Calculated properties

* Al2 Bi1 Sb1 in I4̄2d: r2SCAN+rVV10 computed band gap 1.10 eV
* Li6Co2O7 in P-1: HSE06 computed band gap 2.37 eV